DFT results

formula & space group & system & functional & remark & result \\
\hline
anatase TiO2(001) hydroxylated to 4.7 terminal OH groups/nm² & - & Si atom (bonded to 2 H and 2 Cl, and to O of the surface) of intact adsorbed SiH2Cl2, coverage = 0.78/nm2 & r2SCAN ΔSCF on r2SCAN+rVV10 geometries & not checked against measurements; the real surface's full reconstruction is left out; partly dissociated, with a bond stretched by over 18% & Si 2p3/2 core-level shift (CLS) referenced to Si with 2 H and 2 Cl neighbors in the free SiH2Cl2 molecule -1.20 eV; initial-state effect on the Si 2p3/2 XPS shift from Si bound to 2 H and 2 Cl in the free SiH2Cl2 molecule 0.38 eV; final-state (relaxation) contribution to the Si 2p3/2 binding-energy shift vs Si bound to 2 H and 2 Cl in gaseous SiH2Cl2 -1.58 eV \\
amorphous indium gallium oxide with an atomic In:Ga ratio of 2:1 & - & O atom (bonded to 4 In; 3.99 Å from the defect) at interstitial H (charge -1; as H on metal; nearest metals Ga at 1.6 Å, In at 2.1 Å, In at 2.6 Å, In at 3.2 Å and In at 3.5 Å) & r2SCAN meta-GGA & such values missed their lab check; a learned potential made the glass; usually not the lowest form at this charge & ¹⁷O quadrupolar coupling constant C_Q 4.35 MHz; quadrupolar asymmetry parameter ηQ 0.30 \\
Si-I & - & Mn–Au defect pair (Mn_i–Au_Si), spin magnetic moments of 4 and 5 μB in charge states 0 and -1, respectively & r2SCAN meta-GGA & the carrier changes its orbital on the way; such barriers missed their lab check, and real ones can be far lower & classical electron capture barrier at charge 0 from the configuration coordinate diagram 0.01 eV; electron capture barrier from Marcus theory (initial charge state 0) 0.01 eV; nonradiative hole capture barrier in the Marcus approximation, charge state -1 before capture 1.36 eV \\
α-Ge & - & Sn–S defect pair (Sn_Ge–S_Ge), lowest-energy structure taken separately for each charge & HSE06 hybrid DFT & - & hydrostatic strain-induced shift in formation energy for charge state q = 0 at ΔV/V = -1.5% 79 meV; hydrostatic strain-induced shift in formation energy for charge state q = 0 at ΔV/V = +1.5% -83 meV; E_f(ε) − E_f(0) for charge state q = 0, biaxial strain ε = +2% in the (001) plane, most favorable orientation -197 meV; E_form(ε = -1%) − E_form(ε = 0), uniaxial σ ∥ [110], q = 0, lowest-energy orientation -10 meV; E_form(ε = +1%) − E_form(ε = 0), uniaxial σ ∥ [110], q = 0, lowest-energy orientation -94 meV \\
bare β-Si3N4(10-10) & - & surface Si atom (bonded to 3 N, and to Cl of the adsorbate; 0.5 Å above the adsorbate-free surface's top heavy atom; one of 2 alike) beside reacted AlCl3 (split into AlCl (on N) and 2 × Cl (on Si)), coverage 0.76 per nm² & r2SCAN+rVV10 & other products may be lower & minimum bond distance r_min(Si–N) 1.71 Å; max. Si-N bond distance 1.78 Å; distance from surface Si to the bonded Cl atom of the adsorbate 2.03 Å \\
N_Si–H complex near the SiO2/Si(001) interface (model 2) & - & z = 0.8 Å into amorphous SiO2, with z = 0 at interface 1 & TASK & one site in one model; shallow levels aren't counted; includes a wider rearrangement of the stack; its depth differs with its charge & equilibrium charge state for any Fermi level position in the Si gap 0.00 e \\
A-type La2O3 & - & Cu atom occupying a La lattice site, charge -1, spin 1/2, about Cs symmetry, nucleus: O with 1 Cu at 2.12 Å and 5 La at 2.63 to 2.94 Å, 2.12 Å from the atom with the most spin & PBEsol on HSE06 geometries & - & a_iso(¹⁷O) -34.3 MHz; ¹⁷O dipolar hyperfine coupling T (A∥ = a_iso + 2T) -21.2 MHz; quadrupolar coupling constant χ of oxygen-17 -4.07 MHz; Voronoi atomic spin population ρ 0.141 electrons \\
AlSb (aluminum antimonide) & No. 216 & Sb primary knock-on atom (PKA), struck atom bonded to 4 Al, 144 atoms per cell, 0 K, momentum transfer along [-0.2 -1 -0.57], 29° off the direction to a bonded atom, Al lying 2.3 Å downrange at a lateral offset of 1.3 Å & r2SCAN molecular dynamics & - & peak displacement of the struck atom (6.91 eV recoil) 1.81 Å; peak displacement of the struck atom (8.29 eV recoil) 2.08 Å; peak displacement of the struck atom (9.95 eV recoil) 2.38 Å; peak displacement of the struck atom (11.9 eV recoil) 2.75 Å; peak displacement of the struck atom (14.3 eV recoil) 3.20 Å; peak displacement of the struck atom (15.7 eV recoil) 3.39 Å \\
α-quartz SiO2 & - & Sn–Al defect pair (Sn_Si–Al_Si), charge 0, spin 1/2, about C1 symmetry, nucleus: Al with 4 O at 1.69 to 1.82 Å, part of the defect, 1.82 Å from the atom with the most spin & DD-PBE0 on HSE06 geometries & HSE06, which gave the structure, may spread the hole too far & quadrupole coupling constant CQ(²⁷Al) 17.0 MHz; Voronoi atomic spin population ρ -0.011 electrons \\
non-crystalline In–Ga–Zn oxide with [In]:[Ga]:[Zn] = 1:2:1 & - & Ga atom (neighbours O at 1.84, 1.85 and 1.86 Å; H at 1.62 Å; nearest metal Zn at 3.00 Å; 1.62 Å from the defect) at an O vacancy holding two H (charge +2; as one H on metal and a hydroxyl; the missing O was bonded to 2 Ga and 1 Zn; nearest metals Ga at 1.7 Å, Zn at 2.1 Å, Ga at 2.9 Å, Ga at 3.1 Å and Zn at 3.3 Å) & r2SCAN meta-GGA & such values missed their lab check; a learned potential made the glass; includes a lasting rearrangement of the glass & C_Q (e²qQ/h) of ⁷¹Ga 11.9 MHz; quadrupolar asymmetry parameter ηQ 0.86 \\
P-segregated Rh(111)/TiN(001) coincidence interface & - & one solute per 1.00 nm² of interface, lattice-matched at 16:11 surface cells with a 4.3° twist, mismatch strain of 2.4% and -0.8% taken up by TiN & r2SCAN meta-GGA & this method missed its lab check; an idealized interface, with no sites tried inside the TiN; the host has moments that may be an artifact & Rice-Wang change in work of separation per solute atom, solute on the Rh fracture surface (negative if embrittling) -0.91 eV; areal change in interface separation energy caused by the solute, solute left on the Rh surface -0.15 J m⁻² \\
single gas-phase pair of neutral Lu and Hg atoms & - & energetically lowest electronic state obtained & scalar-relativistic r2SCAN & - & highest occupied orbital eigenvalue εH at 0.45 Å -3.64 eV; highest occupied orbital eigenvalue εH at 0.5 Å -2.79 eV; highest occupied orbital eigenvalue εH at 0.6 Å -3.91 eV; highest occupied orbital eigenvalue εH at 0.7 Å -3.91 eV; highest occupied orbital eigenvalue εH at 0.8 Å -3.92 eV; highest occupied orbital eigenvalue εH at 0.9 Å -3.82 eV \\